{"formula": "BaMoO₃", "sg": "P4/mmm", "xc": "r2SCAN+U", "largest spin magnetic moment in an atom-centered sphere [Bohr magnetons]": 1.05}
{"formula": "Fr2AgCuF6", "sg": "I4/mmm", "xc": "r²SCAN", "largest spin magnetic moment in an atom-centered sphere [Bohr magnetons]": 1.10}